Computed values

According to r2SCAN+rVV10, a GeS2-II(1 1 2) slab has a surface energy of 0.59 J/m^2. According to DFT (r2SCAN), CdIr2Te4 (Fd-3m) has an electronic part of the relative permittivity at the r²SCAN level of 14.45.